First-principles data

At the ωB97X-D3(BJ) level, the pre-reaction complex for the gas-phase abstraction reaction CrO2Cl2 + H → CrO2Cl + HCl (multiplicity = 2) shows a length of the Cr–Cl bond that is cleaved in the reaction of 2.11 Å, a chromium-chlorine bond order from Mayer analysis for the bond that the reaction breaks of 1.05, a H–Cl distance (bond formed in the reaction) of 5.21 Å and a MBO(H–Cl) for the bond formed during the reaction of 0.00.